crystal	symmetry	method	remark	ΔE$_{mix}$ vs. Fm$\bar{3}$m CdO and Fm$\bar{3}$m CdS [meV atom⁻¹]
Cd$_{4}$S$_{3}$O	Pm$\bar{3}$m	DFT (PBEsol)	doubtful: the cell and its end members may not have kept one structure	119.8
Cd$_{2}$SO	P4/mmm	DFT-LDA	doubtful: it includes the strain energy of another functional's geometry	184.6